First-principles data

According to r2SCAN+rVV10, the tetragonal BaWO₄ (001)/cubic RuS₂ (100) interface has a work of separation of 1.22 J/m², a shortest distance across of 2.25 Å and an interface dipole of -1.01 eV. At the r2SCAN+rVV10 level, the tetragonal Mn₂Au (001)/L21 Co₂FeAl (110) interface shows a work of separation of 3.32 J/m², a shortest distance across of 2.27 Å and a contact potential of -0.896 eV. At the r2SCAN+rVV10 level, the rock-salt LiI (110)/tetragonal CuGaS₂ (110) interface shows a work of separation of 0.369 J/m², a shortest distance across of 2.40 Å and an interface dipole of -0.922 eV. According to r2SCAN+rVV10, the CsCl-type NdZn (111)/orthorhombic AlInN₂ (100) [wurtzite (11-20)] interface, coincidence cell 2 (remark: this method failed a lab check: work of separation) has a work of separation of 2.75 J/m². At the r2SCAN+rVV10 level, Fm-3m LaH2(111) on Pnma TiSi(001) shows a work of separation of 1.86 J/m², a shortest distance across of 1.83 Å and a contact potential of -1.49 eV. According to r2SCAN+rVV10, the tetragonal CoPt (100)/hexagonal BN (0001) interface (remark: this method failed a lab check: work of separation) has a work of separation of 0.576 J/m². At the r2SCAN+rVV10 level, the hexagonal NbN (101̄0)/cubic GaSb (110) interface (remark: this method failed a lab check: work of separation) shows a work of separation of 0.828 J/m². According to r2SCAN+rVV10, the rhombohedral NaScO₂ (0001)/α-Al₄SiC₄ (101̄0) interface has a work of separation of 0.887 J/m², a shortest distance across of 1.81 Å and an interface dipole of -3.24 eV.